DFT results

Crystal	System	Functional	Remark	Ru–O distance of the forming or breaking bond in the activated complex [Å]	Ru–C distance of the forming or breaking bond in the activated complex [Å]
amorphous SiO2 surface with an OH density of 4.1 nm⁻²	reaction [C5H9O2]* + Ru(tmm)(CO)3 → [C5H9O2]Ru(tmm)(CO)2* + CO (Ru(tmm)(CO)3 = tricarbonyl(trimethylenemethane)ruthenium) at a full inhibitor layer of pivalic acid (bound by tBuCOOH + OH* → C5H9O2* + H2O; 2.8 per nm²), simulation cell cross-section 1.45 nm²	r2SCAN+rVV10	an unconfirmed saddle; one patch of a glass that a learned potential made; the slab has a lower form	2.70	2.89
amorphous TiO2 surface with an OH density of 4.1 nm⁻²	reaction [C4H11O3P]* + Ru(tmm)(CO)3 → [C4H11O3P]Ru(tmm)(CO)2* + CO (Ru(tmm)(CO)3 = tricarbonyl(trimethylenemethane)ruthenium) at a full inhibitor layer of butylphosphonic acid (bound by BuPO3H2 + OH* → PC4H10O3* + H2O; 3.4 per nm²), simulation cell cross-section 1.46 nm²	r2SCAN+rVV10	an unconfirmed saddle; one patch of a glass that a learned potential made	2.76	2.86